Computed values

When Ni on Ga's site at the threading mixed (a+c) dislocation in GaN in P63mc (Burgers vector 1/3⟨11-23⟩, line along [0001], glide plane (1-100), lowest core structure found, one defect per 10.4 Å of line) is calculated with r2SCAN (remark: this method missed its lab check in Si; may not be converged with the cell's size; the clean core glided as it trapped holes), the binding energy to the dislocation (positive if they attract, Fermi level 0.5 eV above the valence band) is 1.51 eV and the binding energy to the dislocation (positive if they attract, Fermi level 1.99 eV above the valence band) is 1.56 eV.
We ran r2SCAN on r2SCAN+rVV10 geometries on a surface N atom (bonded to 5 Ti, and to Hf of the adsorbate; 0.1 Å above the adsorbate-free surface's top heavy atom) beside the adsorbed product of the step Hf(NMe2)4 → Hf(NMe2)3* + NMe2* on clean TiN(100) (coverage 0.86 per nm²) (remark: the program warned about the relaxation's electronic state; the product may have lower forms) and found that its Bader charge of N (ground state) is -1.90 e and its Bader charge of N (with the core hole, counting its charge) is -1.57 e.
We ran transition-state theory on rev-vdW-DF2//r2SCAN+rVV10 on the reaction C3H9OSi* + H* → C3H10OSi at a full inhibitor layer of (dimethylamino)trimethylsilane (bound by SiMe3(NMe2) + H* → SiC3H9* + C2H7N; 2.7 per nm²) on model native oxide of Mo: a-MoO3, 4.1 OH nm⁻² (1.46 nm² cell) (remark: r2SCAN+rVV10 missed its lab check on layers' densities and losses; an approximate top, which may be no true saddle; one patch of a glass that a learned potential made; the loss may only thin the layer; with estimated vibrations) and found that its log10 of the net rate per site in s⁻¹, ignoring competing reactions (150 °C) is 1.1, its log10 of the net rate per site in s⁻¹, ignoring competing reactions (250 °C) is 3.5, its log10 of the net rate per site in s⁻¹, ignoring competing reactions (350 °C) is 5.1 and its log10 of the net rate per site in s⁻¹, ignoring competing reactions (450 °C) is 6.3.
We ran detailed balance with unit sticking on optB88-vdW//rev-vdW-DF2 on CH3NCH2 adsorbed on Si-terminated tetragonal WSi2(112) (remark: the same calculation in rev-vdW-DF2 missed its lab check on binding energies; the surface itself rearranges) and found that its log10 of the desorption rate constant in s⁻¹ (200 °C) is -0.4, its log10 of the desorption rate constant in s⁻¹ (300 °C) is 2.8 and its log10 of the desorption rate constant in s⁻¹ (400 °C) is 5.0.
When dissociative electron ionisation of isolated SiH2(CF3) (products: SiH2, CF3⁺, 2 e⁻) is calculated with PBE0-D3(BJ)//ωB97X-D3(BJ) (remark: not checked against measurements), the thermochemical threshold energy at 0 K is 11.77 eV.
When a Ga atom (bonded to 4 O; 3.75 Å from the defect) at interstitial H (charge -1; as H on metal; nearest metals Zn at 1.6 Å, Ga at 1.9 Å, Zn at 2.7 Å, Zn at 3.0 Å and Zn at 3.6 Å) in amorphous InGaZnO4 is calculated with HSE06 on r2SCAN geometries (remark: such values missed their lab check; a learned potential made the glass; usually not the lowest form at this charge; the sign means little, as η is near 1), the quadrupole coupling C_Q of ⁷¹Ga is -17.9 MHz.
We ran ωB97M-V//PBE0-D3(BJ) on the gas-phase reaction Ba(acac)2 → Ba(acac) + acac (acac: acetylacetonato) (remark: not checked against measurements) and found that its bond dissociation enthalpy at 298 K is 480.7 kJ/mol, its Gibbs energy of reaction at 298 K and 1 bar is 424 kJ/mol, its Gibbs energy of reaction at 500 K and 1 bar is 382 kJ/mol and its Gibbs energy of reaction at 700 K and 1 bar is 340 kJ/mol.
When a C atom (in a molecule with no bond to the surface; bonded to 2 O and C) of intact adsorbed tBuCOOH on amorphous SiO2 bearing 4.1 OH groups per square nanometer (coverage 0.69 per nm²) is calculated with HSE06 ΔSCF on r2SCAN+rVV10 geometries (remark: its lab check passed, but had no case like this; one small patch, and a learned potential made the glass; the surface is metastable, as it has a lower form; less sure, as electrons probably drifted into a level that the hole pulls down), the core-level C 1s binding energy (from the vacuum level of the adsorbate-free surface, calibrated to one measured line) is 294.99 eV.
We ran ωB97M-V//r2SCAN+rVV10 with a CCSD(T) cluster correction on the reaction SiHCl(g) + H* → SiH2Cl* (insertion in a surface bond) at a surface Si atom on Si(110):H (1.25 nm² cell) (remark: not checked against measurements) and found that its adsorption energy before reaction (negative if bound) is -0.53 eV and its reaction energy (from the separated reactants to the product) is -2.29 eV.
We ran r2SCAN+rVV10 on polar o-Hf0.5Zr0.5O2 with 6.25% of the cations replaced by Y and 1.56% of the O sites left vacant as compensation (clamped to the polar phase's (001) plane at +3% biaxial strain, in its own lowest orientation, one quasi-random Hf15Zr15Y2O63 cell) and found that its effective coordination number of Y is 6.3, its mean bond length of Y is 2.277 Å, its effective coordination number of Hf is 6.5, its mean bond length of Hf is 2.140 Å, its effective coordination number of Zr is 6.3 and its mean bond length of Zr is 2.148 Å.
We ran rev-vdW-DF2 on a CH2 surface species on ScSi(010) with Sc and Si in the topmost layer (axis lengths c < a < b) (remark: the program warned about an electronic state) and found that its shortest bond from adsorbate C to surface Si is 1.95 Å, its shortest bond from adsorbate C to surface Sc is 2.41 Å and its longest C-H bond length within the adsorbate is 1.12 Å.
We ran rev-vdW-DF2 on a single C dopant replacing a host atom 5.2 Å under the Mo(111) surface (C relaxes off the site) and found that its height of C above the clean surface's top atoms is -5.94 Å, its displacement of C from the lattice site is 1.21 Å, its distance from C to the nearest Mo is 2.12 Å, its Bader charge of C is -1.20 e and its largest displacement of a host atom is 0.21 Å.
When the reaction Ru(tmm)(CO)3 → C7H5O3Ru* + H* (by C-H scission; Ru(tmm)(CO)3 = tricarbonyl(trimethylenemethane)ruthenium) on Pt(111) (clean surface) (1.07 nm² cell, gas at 10 Pa) is calculated with transition-state theory on optB88-vdW//r2SCAN+rVV10 (remark: r2SCAN+rVV10 missed its lab check on sticking probabilities; its electronic state is in doubt; with estimated vibrations), the log10 of the reverse rate constant in s⁻¹ (250 °C) is 6.4 and the log10 of the reaction probability per collision (250 °C) is 0.0.
We ran r2SCAN+rVV10 on polar o-HfO2 with 3.12% of the cations replaced by Sr and 1.56% of the O sites left vacant as compensation ((001) film at -2% biaxial strain, one quasi-random Hf31SrO63 cell) (remark: not checked against measurements) and found that its lattice constant a is 5.138 Å, its lattice constant b is 4.922 Å and its lattice constant c is 5.135 Å.
We ran r2SCAN+rVV10 on the reaction Mo(NMe2)4 → C8H23MoN4* + H* (by C-H scission; Mo(NMe2)4 = tetrakis(dimethylamido)molybdenum) at a full inhibitor layer of bis(dimethylamino)dimethylsilane (bound by SiMe2(NMe2)2 → SiC4H12N* + C2H6N*; 1.3 per nm²) on W(110) (clean surface) (1.48 nm² cell) and found that its reacting C-H distance at the transition state is 1.73 Å, its reacting H-W distance at the transition state is 1.92 Å and its reacting C-W distance at the transition state is 2.66 Å.
We ran transition-state theory on PBEsol on a Rh monomer at a close-packed step on Ta(110) (remark: the same calculation in r2SCAN+rVV10 missed its lab check on barriers) and found that its rate per path of hopping on the terrace (25 °C) is 36 s⁻¹, its rate per path of hopping on the terrace (100 °C) is 4900 s⁻¹, its rate per path of hopping on the terrace (250 °C) is 1.3e+06 s⁻¹ and its rate per path of hopping on the terrace (400 °C) is 3e+07 s⁻¹.
We ran ωB97M-V//ωB97X-D3(BJ) on the gas-phase ion-pair formation e⁻ + SnMe2I2 → SnMeI2⁻ + CH3⁺ + e⁻ (remark: not checked against measurements) and found that its thermochemical threshold energy at 0 K is 9.30 eV.
When a Ga atom (bonded to 5 O at 1.91 to 2.03 Å) in amorphous In-Ga oxide (In:Ga = 1:5) (defect-free, quenched sample 1) is calculated with HSE06 on r2SCAN geometries (remark: such values missed their lab check; a learned potential made the glass), the quadrupole coupling C_Q of ⁷¹Ga is 10.2 MHz.
We ran r2SCAN+rVV10 on zinc blende Al0.67Sc0.33N with Be on 4.17% of the cation sites and O on 4.17% of the anion sites (stress-free, one quasi-random Al30Sc16Be2N46O2 cell) (remark: not checked against measurements) and found that its energy relative to the wurtzite phase is 106.7 meV per formula unit.
We ran PW6B95-D3(BJ)//ωB97X-D3(BJ) on the gas-phase formation of Ti(NH2NH)Br3 and HBr from TiBr4 and N2H4 by protonolysis (remark: the same calculation in ωB97M-V missed its lab check on transition metals' reaction enthalpies) and found that its reaction enthalpy at 298 K is 1.1 kJ/mol.
When the Si–C bond-breaking reaction between H2O and the organosilicate low-k model compound Si(OSiH3)3-CH3 in the aqueous phase (3 further explicit waters, in pure water, associative path) is calculated with ωB97M-V/SMD//B3LYP-D4 (remark: this method missed its lab check; a structure keeps a stray imaginary mode), the electronic energy of the intermediate relative to the separated reactants (adduct) is 46.0 kJ/mol.
When bond scission in a free YCl3(OH2) molecule to form YCl3 and H2O is calculated with B2GP-PLYP-D3(BJ)//ωB97X-D3(BJ) (remark: not checked against measurements), the bond dissociation energy at 0 K is 1.21 eV.
We ran r2SCAN+rVV10 on rev-vdW-DF2 geometries on an ordered monolayer of the phosphonic acid C18H39O3P (R-PO(OH)2 → RPO3H* + H*, R = octadecyl, H* on a surface anion) on bare rutile SnO2(110) (4.66 molecules per nm², 2 per cell) (remark: this kind of calculation missed its lab check; sensitive to the slab's thickness; such changes were mostly too negative; not every molecule is bonded to the surface; protons moved, so the layer isn't quite the equation's product) and found that its change in work function on coating (the step in the vacuum level, with no band bending) is -2.14 eV.
When a free-standing (101) film of 8 cation layers cut from polar orthorhombic (Pca21) ZrO2 (polar axis c, with 3 × (O replaced by 2 F) on each face per 37 Å² cell) is calculated with r2SCAN+rVV10 (remark: not checked against measurements; it may have no barrier to the lower form; only metastable), the polar displacement in the film's middle as a share of the bulk's (along the bulk's direction) is 54 %, the polar displacement of the cations relative to the anions in the film's middle (in-plane magnitude) is 0.146 Å and the polar displacement of the cations relative to the anions in the film's middle (toward the positive face) is 0.074 Å.
When Mg on W's site in free-standing monolayer 2H-WSe2 is calculated with HSE06 (remark: a lower bound, as the guest's own compounds aren't counted; not checked against measurements), the formation energy when neutral (W-rich, with Mg from hcp Mg) is 2.83 eV and the formation energy when neutral (Se-rich, with Mg from hcp Mg) is 0.89 eV.
We ran B2GP-PLYP-D3(BJ)//ωB97X-D3(BJ) on the gas-phase dissociative electron attachment e⁻ + MoCp2Br2 → MoCpBr2⁻ + Cp (remark: not checked against measurements) and found that its thermochemical threshold energy at 0 K is 1.39 eV.
When PO(OMe)3 adsorbed on hydroxylated α-Al2O3(0001), with 15.3 bridging OH per nm² (coverage 0.73 per nm², intact) is calculated with RPBE-D3//r2SCAN+rVV10 (remark: not checked against measurements), the adsorption energy (negative if bound) is -0.82 eV.
We ran r2SCAN ΔSCF on HSE06 geometries on the mean line of the regular P atoms inside the InP in a stack of In0.5Ga0.5As/InP(001) with the In0.5Ga0.5As coherently strained to the substrate (remark: one small model of the interface; the alloy is an ordered stand-in) and found that its core-level P 2p3/2 binding energy (from the valence band maximum of In0.5Ga0.5As, calibrated to one measured line) is 128.21 eV.
We ran r2SCAN on an O atom (bonded to 1 In and 2 Ga; 3.71 Å from the defect) at interstitial H (charge -1; as H on metal; nearest metals Ga at 1.6 Å, Zn at 2.5 Å, Ga at 2.7 Å, In at 2.9 Å and In at 3.3 Å) in amorphous InGaZnO_x (In/Ga/Zn molar ratio 1/4/1) (remark: not checked against measurements; a learned potential made the glass; usually not the lowest form at this charge; without the cell's charged background, about 0.2 eV higher per unit of positive charge; with the core hole its sign may differ) and found that its initial-state O 1s binding-energy shift (relative to its element's mean in the defect-free film) is 0.32 eV and its initial-state O 1s binding-energy shift (relative to the same atom without the defect) is 0.07 eV.
When interstitial Co in monoclinic HfO2 in P21/c (net spin 2 μB at charge +1 and 1 μB at charge 0, in a metastable form at charge +1) is calculated with HSE06 (remark: such barriers missed their lab check, and real ones can be far lower), the classical capture barrier from the configuration-coordinate curves (electron capture at charge +1) is 0.00 eV and the Marcus capture barrier (electron capture at charge +1) is 0.00 eV.
When Pd8In2Se in P4/mmm (r2SCAN structure) is calculated with r2SCAN, the ballistic conductance per area (across the (001) plane) is 0.188 ×10¹⁵ S/m², the ballistic conductance per area (across the (100) plane) is 0.285 ×10¹⁵ S/m², the ballistic conductance per area (across the (110) plane) is 0.280 ×10¹⁵ S/m², the ballistic conductance per area (across the (101) plane) is 0.280 ×10¹⁵ S/m² and the ballistic conductance per area (across the (111) plane) is 0.281 ×10¹⁵ S/m².
When the gas-phase dissociative ionization e⁻ + GaPhCl2 → GaPhCl + Cl⁺ + 2 e⁻ is calculated with r2SCAN-D4//ωB97X-D3(BJ) (remark: not checked against measurements), the thermochemical threshold energy at 0 K is 17.40 eV.